First-principles data

Calculations on PtInGa [F-43m] with RPA@r2SCAN yield a ΔE$_{mix}$ vs. Fm$\bar{3}$m PtIn$_{2}$ and Fm$\bar{3}$m PtGa$_{2}$ of 52.63 meV per atom.